Simulation summary

Task: estimate the PET-OMat-S (machine-learned potential) result for Lu2TeS in R-3m.
Answer: shear modulus (Hill average) 35.71 GPa, Young's modulus (Hill average) 93.17 GPa, elastic constant C11 120.3 GPa, elastic constant C12 48.54 GPa, elastic constant C13 62.78 GPa and elastic constant C33 129.3 GPa

Q: What does MACE-MPA-0 (machine-learned potential) give for Lu6Bi2O in Fm-3m?
A: The shear modulus (Hill average) is 8.62 GPa, the Young's modulus (Hill average) is 24.21 GPa, the elastic constant C11 is 47.84 GPa, the elastic constant C12 is 39.80 GPa, the elastic constant C44 is 14.27 GPa and the Poisson's ratio (Hill average) is 0.405.

Task: estimate the rigid-ion Morse (force field) result for NiGeO₃ in R32, rhombohedral (88% unlike-species pairs, R32 ordering) (remark: not the ground state).
Answer: shear modulus (Hill average) 111.8 GPa, Young's modulus (Hill average) 289.1 GPa, highest zone-centre vibration of the computed cell 884.0 cm⁻¹, energy relative to the R-3 order with 25% unlike pairs 31.09 meV/atom, Poisson's ratio (Hill average) 0.293 and longitudinal speed of sound in a polycrystal 7.835 km/s

Q: What does PET-OMat-S (machine-learned potential) give for SnGa₂Co₂ in P3̄m1, trigonal?
A: The shear modulus (Hill average) is 49.50 GPa, the Young's modulus (Hill average) is 130.9 GPa, the elastic constant C11 is 189.4 GPa, the elastic constant C12 is 91.32 GPa, the elastic constant C13 is 74.20 GPa and the elastic constant C33 is 248.7 GPa.

Q: What does SevenNet-0+D3(BJ) (machine-learned potential) give for cesium hexafluororhenate(IV) in P3̄m1, trigonal?
A: The shear modulus (Hill average) is 9.95 GPa, the Young's modulus (Hill average) is 26.23 GPa, the elastic constant C11 is 37.55 GPa, the elastic constant C12 is 18.00 GPa, the elastic constant C13 is 15.84 GPa and the elastic constant C33 is 42.71 GPa.

Q: What does PET-OMat-S (machine-learned potential) give for TiLiPO in Pmma, orthorhombic?
A: The shear modulus (Hill average) is 28.10 GPa, the Young's modulus (Hill average) is 73.86 GPa, the highest zone-centre vibration of the computed cell is 584.3 cm⁻¹, the Poisson's ratio (Hill average) is 0.314, the longitudinal speed of sound in a polycrystal is 6.005 km/s and the transverse speed of sound in a polycrystal is 3.127 km/s.

Q: What does PET-MAD-S 1.6 (machine-learned potential) give for RaBi2O6 in P-31m?
A: The shear modulus (Hill average) is 37.82 GPa, the Young's modulus (Hill average) is 95.89 GPa, the elastic constant C11 is 157.2 GPa, the elastic constant C12 is 74.49 GPa, the elastic constant C13 is 35.76 GPa and the elastic constant C33 is 74.53 GPa.

Q: What does MACE-MPA-0 (machine-learned potential) give for Eu₂CN₂Cl₂ in C2/m, monoclinic?
A: The shear modulus (Hill average) is 13.23 GPa, the Young's modulus (Hill average) is 35.80 GPa, the Poisson's ratio (Hill average) is 0.353, the longitudinal speed of sound in a polycrystal is 3.497 km/s, the transverse speed of sound in a polycrystal is 1.667 km/s and the elastic Debye temperature is 203.4 K.

Task: estimate the PBEsol result for Pb₂Ru₂LaSr in P4mm, tetragonal.
Answer: shear modulus (Hill average) 24.36 GPa, Young's modulus (Hill average) 63.99 GPa, elastic constant C11 117.8 GPa, elastic constant C12 53.34 GPa, elastic constant C13 29.74 GPa and elastic constant C33 75.45 GPa

Task: estimate the PET-OMat-S (machine-learned potential) result for Rb2CuBrCl2I in Amm2 (remark: not the ground state).
Answer: shear modulus (Hill average) 5.43 GPa, Young's modulus (Hill average) 13.67 GPa, Poisson's ratio (Hill average) 0.258, longitudinal speed of sound in a polycrystal 2.270 km/s, transverse speed of sound in a polycrystal 1.296 km/s and elastic Debye temperature 128.0 K

Task: estimate the r²SCAN result for LuAsO₃ in R3m, rhombohedral.
Answer: shear modulus (Hill average) 25.62 GPa, Young's modulus (Hill average) 69.67 GPa, elastic constant C11 165.6 GPa, elastic constant C12 104.2 GPa and elastic constant C13 56.80 GPa

Q: What does SevenNet-0 (machine-learned potential) give for PdV2AsTe in P21/m?
A: The shear modulus (Hill average) is 27.26 GPa, the Young's modulus (Hill average) is 73.80 GPa, the Poisson's ratio (Hill average) is 0.353, the longitudinal speed of sound in a polycrystal is 4.046 km/s, the transverse speed of sound in a polycrystal is 1.927 km/s and the elastic Debye temperature is 243.6 K.

Q: What does PET-MAD-S 1.6 (machine-learned potential) give for Mg4Zn3CdS8 in C2?
A: The shear modulus (Hill average) is 24.45 GPa, the Young's modulus (Hill average) is 65.14 GPa, the Poisson's ratio (Hill average) is 0.332, the longitudinal speed of sound in a polycrystal is 5.553 km/s, the transverse speed of sound in a polycrystal is 2.783 km/s and the elastic Debye temperature is 332.8 K.

Task: estimate the PET-OMAD-S (machine-learned potential) result for InCdLiTe₂Se in P1, triclinic (56% unlike-species pairs, P1 ordering).
Answer: shear modulus (Hill average) 11.47 GPa, Young's modulus (Hill average) 30.55 GPa, highest zone-centre vibration of the computed cell 396.9 cm⁻¹, energy relative to the Cm order 12.04 meV/atom, Poisson's ratio (Hill average) 0.332 and longitudinal speed of sound in a polycrystal 2.976 km/s

Task: estimate the MACE-MPA-0 (machine-learned potential) result for TiBa₃O₅ in P4̄3m, cubic.
Answer: shear modulus (Hill average) 19.61 GPa, Young's modulus (Hill average) 53.58 GPa, elastic constant C11 84.13 GPa, elastic constant C12 57.78 GPa, elastic constant C44 25.61 GPa and Poisson's ratio (Hill average) 0.366

Task: estimate the ADP (force field) result for Cu₅Ta in P6̄2m, hexagonal (remark: doubtful: it relaxed to a cell whose proportions differ from the given one's by over 8%).
Answer: shear modulus (Hill average) 59.10 GPa, Young's modulus (Hill average) 166.7 GPa, energy relative to the P4/mmm structure 85.84 meV/atom, Poisson's ratio (Hill average) 0.410, longitudinal speed of sound in a polycrystal 6.251 km/s and transverse speed of sound in a polycrystal 2.436 km/s

Task: estimate the SevenNet-0 (machine-learned potential) result for Y2Ni3 in Cmce (on the lattice of Sc2Ni3).
Answer: shear modulus (Hill average) 41.13 GPa, Young's modulus (Hill average) 114.7 GPa, Poisson's ratio (Hill average) 0.394, longitudinal speed of sound in a polycrystal 5.535 km/s, transverse speed of sound in a polycrystal 2.316 km/s and elastic Debye temperature 313.9 K

Q: What does SevenNet-l3i5 (machine-learned potential) give for Sn₂Al₂O₇ in C2/c, monoclinic?
A: The shear modulus (Hill average) is 45.75 GPa, the Young's modulus (Hill average) is 119.7 GPa, the Poisson's ratio (Hill average) is 0.308, the longitudinal speed of sound in a polycrystal is 6.030 km/s, the transverse speed of sound in a polycrystal is 3.178 km/s and the elastic Debye temperature is 444.9 K.

Q: What does PBEsol give for Sc6C3N2 in R-3m?
A: The shear modulus (Hill average) is 44.31 GPa, the Young's modulus (Hill average) is 118.9 GPa, the elastic constant C11 is 180.6 GPa, the elastic constant C12 is 119.8 GPa, the elastic constant C13 is 93.20 GPa and the elastic constant C33 is 159.8 GPa.

Task: estimate the PET-OMAD-S (machine-learned potential) result for Ti2Al3InN6 in P1.
Answer: shear modulus (Hill average) 71.88 GPa, Young's modulus (Hill average) 190.0 GPa, Poisson's ratio (Hill average) 0.322, longitudinal speed of sound in a polycrystal 7.874 km/s, transverse speed of sound in a polycrystal 4.037 km/s and elastic Debye temperature 591.6 K

Task: estimate the SevenNet-l3i5 (machine-learned potential) result for RhLi₄O₄ in I4/m, tetragonal.
Answer: shear modulus (Hill average) 22.67 GPa, Young's modulus (Hill average) 59.85 GPa, elastic constant C11 72.52 GPa, elastic constant C12 33.77 GPa, elastic constant C13 52.68 GPa and elastic constant C33 97.30 GPa

Task: estimate the PET-OMat-S (machine-learned potential) result for Ni₃Pt₃Co in Imm2, orthorhombic.
Answer: shear modulus (Hill average) 82.63 GPa, Young's modulus (Hill average) 218.8 GPa, Poisson's ratio (Hill average) 0.324, longitudinal speed of sound in a polycrystal 4.616 km/s, transverse speed of sound in a polycrystal 2.355 km/s and elastic Debye temperature 333.6 K

Q: What does PET-OMat-S (machine-learned potential) give for Rb3VSeTe3 in R3m (on the lattice of Rb3NbSeTe3)?
A: The shear modulus (Hill average) is 5.50 GPa, the Young's modulus (Hill average) is 13.80 GPa, the elastic constant C11 is 15.65 GPa, the elastic constant C12 is 4.32 GPa, the elastic constant C13 is 6.53 GPa and the elastic constant C33 is 19.07 GPa.

Task: estimate the MEAM (force field) result for FeCo2Ni2 in R3m.
Answer: shear modulus (Hill average) 82.94 GPa, Young's modulus (Hill average) 219.8 GPa, elastic constant C11 330.6 GPa, elastic constant C12 146.7 GPa, elastic constant C13 143.5 GPa and elastic constant C33 352.5 GPa